DFT results

YPd3Au4 intermetallic [I4/mmm], (100) face, 8.1-Å-thick slab | HSE12 | WF 4.52 eV
RuRh2Al3 intermetallic [P4/mmm], neutral Ru antisite on the Al site (14-fold site), supercell of 24 atoms | r²SCAN | N(E) within ~0.4 eV of E_F 0.405 states/eV per atom
ErPt2 [Fd-3m], Zr substituting for Er, 1 in 8 | PET-OMat-S (machine-learned potential) (remark: not the ground state) | substitutional energy 1.02 eV
barium titanium sulfide Ba3Ti2S7 [I4/mmm], neutral vacant Ti site, 24-atom cell, chemical potentials of the pure elements | r²SCAN (remark: doubtful: the cell's symmetry or starting geometry may have kept it from a lower structure) | E_form 8.17 eV